Computed values

MgAu<sub>3</sub>Zn<sub>4</sub> [C2/m], (010) facet, 5.5 Å film by r2SCAN => average nearest-neighbour interatomic distance 2.652 angstrom, slab thickness between the outermost nuclei 3.812 angstrom, minimum nearest-neighbour distance 2.607 angstrom
Sr<sub>2</sub>MnTeO<sub>6</sub> [I4/m], (100) facet, 8.4 Å film by r2SCAN (remark: not the ground state) => average nearest-neighbour interatomic distance 2.016 angstrom, slab thickness between the outermost nuclei 7.645 angstrom, minimum nearest-neighbour distance 1.731 angstrom
ordered K<sub>0.6</sub>Na<sub>0.4</sub>I [Immm], (010) facet, 3.4 Å film by HSE06 => average nearest-neighbour interatomic distance 3.375 angstrom, slab thickness between the outermost nuclei 0.000 angstrom, minimum nearest-neighbour distance 3.267 angstrom
LaPd<sub>4</sub>Sn<sub>2</sub> [P4<sub>2</sub>/mnm], (001) facet, 6.3 Å film by r2SCAN => average nearest-neighbour interatomic distance 2.720 angstrom, slab thickness between the outermost nuclei 4.480 angstrom, minimum nearest-neighbour distance 2.600 angstrom
Mg<sub>3</sub>Y<sub>2</sub>Au<sub>4</sub>, thin (10-10)-oriented layer, about 8 Å thick (on the ordered crystal's own axes), with Pd for the outermost Au by PBEsol => average nearest-neighbour interatomic distance 2.728 angstrom, height difference Δz between the highest and lowest atoms 6.548 angstrom, nearest-neighbor distance between a substituted site and the rest of the film 2.614 angstrom
Au<sub>8</sub>Ag<sub>3</sub>, thin (100)-oriented layer, about 13 Å thick ({510} on the underlying cubic axes), with Hg for the outermost Au by PBEsol => average nearest-neighbour interatomic distance 2.842 angstrom, height difference Δz between the highest and lowest atoms 12.84 angstrom, nearest-neighbor distance between a substituted site and the rest of the film 2.865 angstrom
omega-titanium, (10-11) facet, 20.5 Å film by r2SCAN => average nearest-neighbour interatomic distance 2.677 angstrom, slab thickness between the outermost nuclei 19.16 angstrom, minimum nearest-neighbour distance 2.628 angstrom
GeSiC2 [Ama2], (100) surface, 7.9 Å film by r2SCAN => average nearest-neighbour interatomic distance 1.685 angstrom, slab thickness between the outermost nuclei 7.553 angstrom, minimum nearest-neighbour distance 1.286 angstrom
AuCoS<sub>2</sub> [P6<sub>3</sub>/mmc], (11-20) facet, 8.3 Å film by r2SCAN => average nearest-neighbour interatomic distance 2.212 angstrom, slab thickness between the outermost nuclei 6.749 angstrom, minimum nearest-neighbour distance 2.126 angstrom
MgSn<sub>5</sub>Te<sub>6</sub> [C2/m], (010) facet, 19.8 Å film by r2SCAN => average nearest-neighbour interatomic distance 3.028 angstrom, slab thickness between the outermost nuclei 17.69 angstrom, minimum nearest-neighbour distance 2.899 angstrom
V<sub>2</sub>Ru<sub>2</sub>Ga [Cmcm], (110) facet, 8.9 Å film by r2SCAN => average nearest-neighbour interatomic distance 2.441 angstrom, slab thickness between the outermost nuclei 8.294 angstrom, minimum nearest-neighbour distance 2.265 angstrom
LiSrBi [P4/nmm], (100) facet, 4.8 Å film by PBEsol => average nearest-neighbour interatomic distance 2.908 angstrom, slab thickness between the outermost nuclei 2.266 angstrom, minimum nearest-neighbour distance 2.782 angstrom